We ran a search for hops corrected in HSE06 (with a learned potential, which alone relaxed some or all structures) on Sm2Zr2O7 (Fd-3m) (ion: Cu, by: interstitial, directions: 1) and found that its HSE06 diffusion barrier for interstitial copper along the most favourable path is 1.39 eV. We ran r2SCANh on PbCu16Ga16Se16S15 (P2) and found that its magnetic moment is 0.00 μB per atom.